Calculated properties

crystal, case, method, remark, solution energy (taking up rutile TiO2 and giving off monoclinic ZrO2) [eV per Ti]
a free-standing (111) film of 6 cation layers cut from polar orthorhombic (Pca21) ZrO2, "polar axis c, with 1 × (OH⁻ added on the positive face and H⁺ added on the negative face), doped with 1 Ti for Zr per 46 Å² cell, dopants in the middle layers", one-shot HSE06 on r²SCAN+rVV10 orbitals and geometries, not checked against measurements, 0.480